Calculations on triclinic InAsS3Se in P1 with r²SCAN yield a density of 3.691 g/cm³, a mean distance to the nearest neighbour of 2.257 Å, a lattice constant a of 5.844 Å, a lattice constant b of 5.951 Å, a lattice constant c of 6.254 Å and a mean distance from the In site to its 4 nearest neighbours of 2.525 Å. With HSE, we obtain for trigonal CsZnBiF6 in P312 ((10-10) in-plane biaxial strain of -1.5%) a theoretical smallest direct gap of 6.180 eV. Calculations on antiperovskite Gd3AlC ((001) in-plane biaxial strain of -3.6%) with r²SCAN (remark: without LO-TO splitting) yield a highest zone-center phonon of 335 cm⁻¹. With r2SCAN+D4, we obtain for Cs4KCuO2Se in P4/mmm a volume of 34 Å³ per atom. With r²SCAN, we obtain for ZrNbB4 in Pmmm (1 + 1 superlattice) a density of 6.467 g/cm³, a mean distance to the nearest neighbour of 2.026 Å, a lattice constant a of 3.130 Å, a lattice constant b of 3.438 Å, a lattice constant c of 5.425 Å and a mean distance from Zr to its 12 nearest neighbours of 2.502 Å. Calculations on tetragonal Hf3MoRu2 in P4/mmm with GGA-PBEsol yield a resistivity times mean free path, ρλ (along c) of 15.75 10⁻¹⁶ Ω m², a Poisson's ratio (Hill average) of 0.308, a longitudinal speed of sound in a polycrystal of 4.804 km/s, a transverse speed of sound in a polycrystal of 2.529 km/s and an elastic Debye temperature of 328.0 K. Calculations on RbLaPbF6 in P3 with GGA-PBEsol yield a bulk modulus of 56 GPa. Calculations on rhombohedral CsAu2RhCl6 in R-3 with GGA-PBEsol yield a formation energy of -0.7 eV per atom. Calculations on ZnSnSb2 in I-42d (+3.6% biaxial strain in the (001) plane) with AM05 yield an energy relative to the unstrained cell of 15.55 meV/atom and a mean in-plane stress, positive in tension of 2.182 GPa. Calculations on monoclinic Zr2C in C2/m with GGA-PBEsol yield a density of states within about 0.4 eV of the Fermi level of 0.565 states/eV per atom and a highest zone-centre vibration of the computed cell of 585.4 cm⁻¹. With WC, we obtain for tetragonal LiMg2NS in P4/mmm a hole mass (harmonic mean over directions) of 0.572 m_e. With GGA-PBEsol, we obtain for trigonal Pb2HgZn3Te6 in P3m1 a formation energy of -0.2 eV per atom. With GGA-PBEsol, we obtain for monoclinic Lu2HfO5 in C2/c (remark: without LO-TO splitting) a highest zone-center phonon of 709 cm⁻¹. Calculations on cubic Cu3Sn in Pm-3m with vdW-DF-cx yield a density of states within about 0.4 eV of the Fermi level of 0.290 states/eV per atom. Calculations on trigonal Hg2Zn4S3Se3 in P3m1 with HSE yield a formation energy of -0.7 eV per atom. Calculations on LaAuPb in P63mc with r²SCAN yield a lowest optical phonon at the zone centre (negative if imaginary) of 53.05 cm⁻¹.